Simulation summary

compound & case & functional & remark & result \\
\hline
pristine Mo(110) & reaction HfCl4 → HfCl3* + Cl* at a full inhibitor layer of pyridine (bound by pyridine → C5H4N* + ½ H2; 4.6 per nm²), supercell area of 1.54 nm² & rev-vdW-DF2//r²SCAN+rVV10 & not checked against measurements; other bonds change too & final-state energy with products adsorbed, relative to reactants at infinite separation -0.31 eV \\
Si(110) with H termination away from the reaction site & reaction SiH3* + H* → SiH2* + H2(g) (elimination from an adsorbed fragment; the group's H leaves with the other site's H) at two bonded surface atoms (Si-SiH3 and Si-H), surface supercell of 1.25 nm² & RPBE//r²SCAN+rVV10 & not checked against measurements & energy change of reaction to the separated products at the most favorable site identified 1.38 eV \\
amorphous silicon oxycarbide with 9% C and no H (modelled as Si42C10O64) & reaction Si-O + NH3 → Si-NH2 + H-O of one molecule with one Si-O bond, at one 1.66 Å bond picked as typical, with the attacked Si bonded to 3 O and 1 C, and the leaving O to 2 Si at an angle of 129° to the bond & r²SCAN+rVV10 & this method missed its lab check on reaction energies; the glass is a bond-switching model & ΔE$_{rxn}$ (vs. free molecule + empty glass, negative = favourable) 0.96 eV \\
Ge(001)-(2×1) with no spectator adsorbates around the reaction site & reaction Cl* + H* → HCl(g) (recombinative desorption) at the two atoms of one dimer (Ge-Cl and Si-H), surface supercell of 2.56 nm² & rev-vdW-DF2//r²SCAN+rVV10 & not checked against measurements & reaction energy ΔE$_{r}$ to the isolated products 1.95 eV; reaction energy ΔE before by-product desorption, products adsorbed 1.79 eV; ΔE$_{des}$ of the gaseous product 0.17 eV \\
decomposition of adsorbed CCHCH(C)O to adsorbed CCHCHO and adsorbed atomic carbon on the Ru(0001) surface & - & optB88-vdW//rev-vdW-DF2 & not checked against measurements & ΔE$_{rxn}$ (species adsorbed separately) -0.81 eV \\
reaction SiH3I* → SiH2I* + H* on Si-terminated ZrSi2(021) (axes c < a < b) & - & optB88-vdW//rev-vdW-DF2 & not checked against measurements & ΔE$_{rxn}$ (species adsorbed separately) -1.20 eV \\
decomposition of adsorbed Al(CH$_{3}$)Cl to adsorbed AlCl and adsorbed CH$_{3}$ on the Cu(111) surface & - & RPBE//rev-vdW-DF2 & this method puts whole depositions too far uphill & ΔE$_{rxn}$ (species adsorbed separately) 0.60 eV \\
the reaction CH2CO* → CHCO* + H* on Co(0001) & - & rev-vdW-DF2 & not checked against measurements & ΔE$_{rxn}$ (species adsorbed separately) -0.52 eV \\
SiHCl(a) → SiCl(a) + H(a) on the Si-terminated (111) face of NiSi$_{2}$ & - & rev-vdW-DF2 & not checked against measurements & ΔE$_{rxn}$ (species adsorbed separately) 0.02 eV \\
H-terminated Ge(100)-(2×1) (one H per dimer atom) & etch step (*Ge)2(*GeH)GeH + CF3(g) → (*Ge)2(*GeH)Ge• + CHF3(g) (CF3• taking H), in-plane cell area of 1.28 nm² & HSE06-D3(BJ)//r²SCAN+rVV10 & not checked against measurements & ΔE$_{rxn}$ with reactants and products at infinite separation -1.55 eV; ΔE (separated reactants → adsorbed products) -1.73 eV; E$_{des}$ of the gaseous product 0.18 eV \\
WI* + * → W* + I* on Si-terminated tetragonal WSi$_{2}$(112), with * a surface site & - & optB88-vdW//rev-vdW-DF2 & this method puts whole depositions too far uphill & ΔE$_{rxn}$ (species adsorbed separately) 0.99 eV \\
decomposition SiH$_{3}$Cl* → SiH$_{3}$* + Cl* over Si-terminated PtSi(011), indexed with b < a < c & - & RPBE//rev-vdW-DF2 & not checked against measurements & ΔE$_{rxn}$ (species adsorbed separately) -1.38 eV \\